Computed values

Formula	Space group	Functional	Result
ScSAt	Pmmn, orthorhombic	r²SCAN+rVV10	S quadrupolar coupling constant CQ (absolute value) 1.01 MHz; highest ν_NQR(S) 0.536 MHz; Vzz at the At nucleus -33.8 ×10²¹ V/m²; EFG asymmetry parameter η at the At site 0.10
antiperovskite Mn3NiN	Pm-3m	DFT-r2SCAN	Ni quadrupolar coupling constant CQ (absolute value) 3.50 MHz; highest ν_NQR(Ni) 1.75 MHz; Vzz at the N nucleus -0.41 ×10²¹ V/m²; EFG asymmetry parameter η at the N site 0.00; N quadrupolar coupling constant CQ (absolute value) 0.203 MHz; highest ν_NQR(N) 0.152 MHz